Formula; Space group; Method; D(E) averaged from about 0.2 eV below to about 0.2 eV above EF [states/eV per atom]; Average vF [10⁵ m/s]; Spin polarisation in the vicinity of the Fermi level [%]; Largest atomic spin magnetic moment [μ_B]
PdCoNi; I4mm; PBEsol; 1.276; 1.866; -79.40; 1.908